DFT results

crystal  space group  theory  DOS near E$_F$ (about ±0.2 eV) [states/eV per atom]
intermetallic CaRhGa  No. 129  PBEsol+SOC  0.323